Calculated properties

Task: estimate the DFT (PBE) result for 4H-metallic silver (starting from the P63/mmc structure).
Answer: density of states within about 0.2 eV of the Fermi energy 0.272 states/eV per atom and Fermi-surface average of v_F 13.59 10⁵ m/s

Task: estimate the DFT (LDA) result for Janus PtSSe (space group P3m1, trigonal) (+2.4% equibiaxial strain in (0001), other strain components zero) (remark: doubtful).
Answer: density of states within about 0.2 eV of the Fermi energy 0.169 states/eV per atom

Task: estimate the DFT (PBEsol) result for BaCrSb2 (space group I4/mmm, tetragonal) ([001] axis strained uniaxially by -1.5%).
Answer: density of states within about 0.2 eV of the Fermi energy 0.763 states/eV per atom, largest local spin magnetic moment μ_spin 3.005 μB, energy difference ΔE with respect to the unstrained lattice 0.851 meV atom⁻¹ and applied uniaxial stress (σ > 0 for tension) -0.561 GPa

Q: What does DFT (LDA) give for dititanium carbide (Ti2C) (space group R-3m, rhombohedral)?
A: The density of states within about 0.2 eV of the Fermi energy is 0.608 states/eV per atom and the Fermi-surface average of v_F is 2.936 10⁵ m/s.

Q: What does DFT (LDA) give for WMoN2 (space group P3m1, trigonal) (+3% (10-10) biaxial strain) (remark: doubtful: the average over energy may be far from the value at the Fermi level itself, and can even change the other way)?
A: The density of states within about 0.2 eV of the Fermi energy is 0.619 states/eV per atom.

Task: estimate the DFT (PBEsol) result for PtNi3 (space group Pm-3m, cubic) (constrained to the MnNi3 lattice).
Answer: density of states within about 0.2 eV of the Fermi energy 1.582 states/eV per atom, spin polarization near E_F -49.52 %, VRH shear modulus G 135.2 GPa, Young's modulus (Voigt–Reuss–Hill average) 358.9 GPa, elastic stiffness constant C11 454.1 GPa and elastic stiffness constant C12 293.1 GPa

Task: estimate the DFT (LDA) result for Mn3AlB (space group Pm-3m) (at 10 GPa).
Answer: density of states within about 0.2 eV of the Fermi energy 1.088 states/eV per atom, spin polarization near E_F -21.79 % and largest local spin magnetic moment μ_spin 1.408 μB

Task: estimate the DFT (PBEsol) result for Ti2TaNbRu4 (space group P4/mmm, tetragonal) (+2.4% (001) biaxial strain).
Answer: density of states within about 0.2 eV of the Fermi energy 0.845 states/eV per atom and mean in-plane stress (negative in compression) 5.410 GPa